α-cristobalite SiO2(101) with 4.9 single silanols per nm², band of the Hf-O stretch of OH bonded to Hf and Zr (mixed with the skeletal bend at Zr bonded to three Cl and two O; one mode per cell) at the reacting site after the step Hf-O-H* + ZrCl4 → Hf-O-ZrCl3* + HCl (earlier: HfCl4 binds at O-H and loses Cl as HCl, then H2O replaces the grafted group's Cl with OH, releasing HCl (three times)), 1.6 nm² cell by rev-vdW-DF2 (remark: the product may have lower forms) -> average bond length for the stretching mode 2.078 Å